hydroxylated MgO(111) substrate with 13.1 × 10¹⁴ bridging OH groups/cm², surface Mg atom (bonded to 5 O, and to O of the adsorbate; 1.1 Å below the adsorbate-free surface's top heavy atom; one of 3 alike) beside the adsorbed product of the step OH* + MeSO3H → O3SMe* + H2O, surface coverage 1.09 nm⁻²
functional: PBEsol ΔSCF on r²SCAN+rVV10 geometries
remark: its lab check passed, but had no case like this; its calibration, in a metal, may not carry over; the product may have lower forms
E_B(Mg 2p3/2) (adsorbate-free surface E_vac = 0, calibrated to one experimental line): 51.62 eV

α-cristobalite SiO2(101) surface with 4.9 single silanol groups per nm², Mg atom (in C16H36MgN4; bonded to 2 N, and to 2 O of the surface) of reacted bis(N,N'-diisopropylacetamidinato)magnesium (turned into C16H36MgN4 (with H2 from the slab, on O)), surface coverage 0.61 nm⁻²
functional: HSE06 ΔSCF on r²SCAN+rVV10 geometries
remark: its lab check passed, but had no case like this; its calibration, in a metal, may not carry over; other products may be lower
E_B(Mg 2p3/2) (adsorbate-free surface E_vac = 0, calibrated to one experimental line): 55.88 eV